With r2SCAN+rVV10//rev-vdW-DF2, we obtain for CoH(PF3)4* → Co(PF3)4* + H* on Si-terminated CoSi2(111) with 16.1 Si/nm² preadsorbed (1.49 nm² surface supercell) (remark: the same calculation in rev-vdW-DF2 missed its lab check on clean surfaces' barriers; no saddle, and the path may rise further) a top of the proposed energy profile, referenced to the adsorbed reactant of 0.29 eV and a highest energy on the proposed pathway, relative to the vapor-phase reactant of -0.27 eV.

Calculations on a vanadium dopant on a Si site in 4H-SiC (4H polytype, charge 0, spin 1/2, on the quasi-cubic site of Si, about Cs symmetry, nucleus: Si with 4 C at 1.87 to 1.89 Å, 3.09 Å from the atom with the most spin, mean of 2 alike, the lower in isotropic coupling's size of 2 such) with DD-PBE0 on HSE06 geometries yield a N↑ − N↓ in the atom's Voronoi cell of 0.000 electrons.

With HSE06//r2SCAN+rVV10, we obtain for the reaction O(surface) + 2 HBr(g) → 2 Br(surface) + H2O(g) on initially bare bixbyite Y2O3(111), after replacing 1.5 O per nm² by 2 Br each (1.94 nm² cell) (remark: not checked against measurements) an average ΔE of reaction over the coverage range from zero to the present coverage of -3.53 eV and a ΔEr averaged over the coverage interval starting at 0.5 nm⁻² and ending at this coverage of -3.44 eV.

Calculations on the etch step *RhF3 + *F → RhF4(g) (the Rh is an adatom, and takes F from the terrace) on Rh(111) with 1.0 F/nm² on the terrace (surface unit cell of 0.99 nm²) with r2SCAN+rVV10 (remark: r2SCAN+rVV10's magnetism here may be an artefact) yield a Rh-F separation at the saddle point (bond formed in the reaction) of 2.60 Å, a Rh-F distance at the transition state, a bond that the reaction breaks, shorter of two of 2.79 Å, a Rh-F interatomic distance at the saddle point, longer of two bonds the reaction breaks of 4.89 Å and an ω_imag at the TS, lower bound on its absolute value of 158 cm-1.

With r2SCAN ΔSCF on r2SCAN+rVV10 geometries, we obtain for a surface Ta atom (bonded to 10 Ta, and to Cl and Si of the adsorbate; 0.1 Å above the adsorbate-free surface's top heavy atom) beside reacted Si2Cl6 (split into ClSi (on Ta), 5 × Cl (on Ta) and Si (on Ta)) on uncovered (110) face of tantalum (coverage = 0.81/nm2) (remark: its lab check passed, but had no case like this; other products may be lower) a Ta 4f7/2 binding energy (referenced to the Fermi level, calibrated to one measured line) of 22.16 eV, a Ta 4f7/2 CLS relative to the substrate component of 0.59 eV, an initial-state component of the Ta 4f7/2 binding energy shift with respect to the substrate line of 0.65 eV and a Ta 4f7/2 final-state shift vs. the substrate line of -0.06 eV.

With RPBE//rev-vdW-DF2, we obtain for the reaction HBr* → Br* + H* on Mo(321) precovered with 7.2 Br per nm² (1.11 nm² cell) (remark: any barrier to entering the layer is left out; the saddle is mainly another motion than the bond's breaking) a transition-state energy relative to the gas-phase reactant of 0.62 eV.

Calculations on a Be dopant on an Al site complexed with the H interstitial in AlAs (charge 0, atom: As with 1 H at 1.53 Å and 3 Al at 2.47 Å, 1.5 Å from the defect) with HSE06 ΔSCF on r2SCAN geometries (remark: such values missed their lab check; one k-point can split like atoms by about 0.3 eV) yield an As 3d binding energy shift with respect to the pristine bulk of 0.72 eV.

With PBEsol on HSE06 geometries, we obtain for a Ti dopant on a Hf site complexed with an Y dopant on a Hf site in ferroelectric orthorhombic HfO2 (charge 0, spin 1/2, about C1 symmetry, nucleus: Hf with 7 O at 2.04 to 2.22 Å, 3.19 Å from the atom with the most spin) (remark: hardly checked against measurements for such a metal; a lower, rearranged state exists; the electron may be partly the host's own; the isotropic part lacks core polarization) an A_iso(¹⁷⁷Hf) of -4.81 MHz and an axial part (A∥ − A_iso)/2 of the ¹⁷⁷Hf hyperfine tensor of -0.17 MHz.

With B3LYP-D4/C-PCM, we obtain for the third transition state of the wet etch of Si by aqueous OH⁻, for cleavage of the Si-Si bond of the cluster SiH2(SiH3)-SiH3 (1 further explicit water, etchant at 1 mol/L, associative path; at this point: H transfer) a Si–Si(leaving group) distance of 4.038 Å and a magnitude of the unstable-mode frequency of 1042 cm-1.

With DD-RSH-CAM, we obtain for Co on Sn's site in Zn2SnO4 [P4122] (remark: this charge state isn't settled) a closest cobalt–oxygen distance, charge state +3 of 1.85 Å, a Δr(Co) from the lattice site, q = +3 of 0.64 Å, a closest cobalt–oxygen distance, charge state +1 of 1.93 Å, a Δr(Co) from the lattice site, q = +1 of 0.13 Å, a closest cobalt–oxygen distance, charge state 0 of 1.89 Å and a Δr(Co) from the lattice site, q = 0 of 0.11 Å.

With HSE06, we obtain for an As dopant on an O site in rhombohedral YOF [R-3m, rhombohedral] a closest arsenic–oxygen distance, charge state +7 of 1.73 Å, a Δr(As) from the lattice site, q = +7 of 2.55 Å, a closest arsenic–oxygen distance, charge state +5 of 1.77 Å, a Δr(As) from the lattice site, q = +5 of 2.48 Å, a closest arsenic–oxygen distance, charge state +3 of 1.85 Å and a Δr(As) from the lattice site, q = +3 of 2.75 Å.

With HSE06, we obtain for the C interstitial in ordered Ga0.25Al0.75P [P-43m, cubic] (chemically ordered alloy, elemental reservoirs (Δμi = 0 for all species)) (remark: a lower state may be missing; not checked against measurements) an energy of formation for net charge -2 with the electron chemical potential at the VBM of 8.29 eV.

With PBEsol on r2SCAN geometries, we obtain for Pt in solid solution in RuSi [Pm-3m, cubic] (chemical-potential range limited by precipitation of the pure elements or by vacancies forming spontaneously, without other compounds as competing phases) (remark: the same calculation in r2SCAN missed its lab check; this route is in doubt) an activation energy for Si-vacancy-mediated diffusion at equilibrium under Ru-rich conditions, referenced to the most stable site of 3.46 eV and an equilibrium activation energy Q for diffusion via Si vacancies in the Si-rich limit, measured from its lowest-energy site of 6.22 eV.

With HSE06 on r2SCAN geometries, we obtain for an O atom (bonded to 4 In; 2.83 Å from the defect) at interstitial H (charge +1; as a hydroxyl; nearest metals In at 2.5 Å, In at 2.7 Å, Ga at 2.7 Å, In at 2.7 Å and In at 2.9 Å) in amorphous indium gallium oxide with an atomic In:Ga ratio of 2:1 (remark: such values missed their lab check; a learned potential made the glass) a ¹⁷O quadrupole coupling constant (C_Q) of 4.39 MHz.

With r2SCAN, we obtain for an unsupported Ø 0.74 nm nanowire with [0001] axial orientation, made of Re [P6_3/mmc, hexagonal] (13-atom repeat unit) (remark: this method missed its lab check on elements' work functions; magnetic here, unlike the bulk, perhaps spuriously) a work function Φ of 4.43 eV.

Calculations on Pt on Ga's site in CuAu-I ordered InGaAs2 [P-4m2] (an ordered alloy, in its lowest form at each charge) with r2SCAN (remark: the spin is unsure; not checked against measurements) yield a donor level (+1/0) above Ev of 0.05 eV, a pressure coefficient of the (+1/0) charge transition level with respect to the valence band edge of -7 meV/GPa and a pressure derivative of the (+1/0) level depth below the conduction-band minimum of 103 meV/GPa.

With RPBE, we obtain for a Si DB (SiO2≡Si•) near the SiO2/strained Si0.75Ge0.25(110) interface (Si0.75Ge0.25 lattice-matched to Si) (1.4 Å into the amorphous SiO2 from interface 1, total charge 0, reaction: Si• + H2 → Si-H + H) (remark: one path at one site in one model; the same calculation in HSE06 missed its lab check) a reaction energy referenced to isolated reactants, with the products fully separated of 1.00 eV.

With HSE06 on r2SCAN geometries, we obtain for the O atom (of those within 4 Å) whose 1s level changes most at an O vacancy holding one H (charge +1) in amorphous indium zinc oxide with an atomic In:Zn ratio of 1:5 (remark: such values missed their lab check; a learned potential made the glass; some sites include a lasting rearrangement of the glass) a 19-site mean of the magnitude of C_Q = eQV_zz/h for O-17 of 2.93 MHz, a minimum absolute nuclear quadrupole coupling constant C_Q of oxygen-17 among 19 sites of 1.26 MHz, a greatest magnitude of C_Q = e²qQ/h for ¹⁷O among 19 sites of 5.82 MHz, a 1σ spread in the magnitude of C_Q(¹⁷O) across 19 sites of 1.46 MHz, an average magnitude of C_Q = e²qQ/h for ¹⁷O over the 4 sites with a bonding environment of 2 In and 2 Zn of 2.52 MHz and an average magnitude of C_Q = e²qQ/h for ¹⁷O over the 5 sites with a bonding environment of 1 In and 3 Zn of 2.80 MHz.

Calculations on the Ni(CH2CHCH2)(CH2CHCH)–H bond-breaking step Ni(CH2CHCH2)2* → Ni(CH2CHCH2)(CH2CHCH)* + H* on Ni-terminated δ-Ni2Si(100) (b < a < c) with 5.7 Cl nm⁻² preadsorbed (1.05 nm² surface supercell) with rev-vdW-DF2 yield a C-H bond length in the transition state (breaking bond) of 2.42 Å, an abs(ν_imag) at the TS, rigid slab of 311 cm-1, a q_ads(TS), net Bader charge of -0.25 e and a ZPE(TS) − ZPE(reactant state) of -0.15 eV.

With HSE06 at r2SCAN's lattice, we obtain for a N dopant on an O site complexed with an Y dopant on a Hf site in ordered Hf0.5Zr0.5O2 [Pc, monoclinic] (polar orthorhombic phase, Hf and Zr in alternate (001) planes, charge +3, at a 3-fold site of O, C1 symmetry, local vibrational mode: the highest of 2) (remark: its lab check passed, but had no case like this) a harmonic frequency of 1220 cm-1.

With RPBE, we obtain for Zn→Ni substitution (Zn in place of Ni) at the Σ3 (111)[1-10] symmetric tilt GB in CsCl-structure NiAl (0.57 nm² per solute atom) (remark: not checked against measurements; the fracture surfaces are metastable) a solute-induced change in the work of separation per solute atom in the Rice-Wang model, lowest-energy site on either fracture surface (negative = embrittling) of -0.90 eV.

With HSE06, we obtain for a vacancy of Zr in ZrSiO4 [I41/amd] (net spin 1 μB at charge -1 and 0 μB at charge -2) (remark: one charge is never the lowest (negative U)) a mass-weighted displacement ΔQ between charge states -1 and -2 of 2.17 amu^½ Å and a largest atom displacement on changing charge state, -1/-2 of 0.18 Å.

With ωB97X-D3(BJ), we obtain for gas-phase abstraction from ScCl3 by GeH3 to form ScCl2 and GeH3Cl a Sc–Cl bond distance (reacting bond, first reactant) of 2.27 Å, a Mayer bond order of the first reactant's reacting scandium–chlorine bond of 1.09 and a Hirshfeld stockholder charge of the first reactant's scandium atom of 0.70 e.

Calculations on Te-doped InSb (F-43m, 2.3×10²⁰ cm⁻³, 1.56% of Sb sites substituted) (ordered doping with neutral centers, lattice parameters constrained to undoped r2SCAN+rVV10 values, excluding spin-orbit coupling) with r2SCAN (remark: not checked against measurements; the sampled k-points may miss some valleys) yield a Fermi level position above the CBM (pristine host, same electron density, compensating jellium) of 0.841 eV.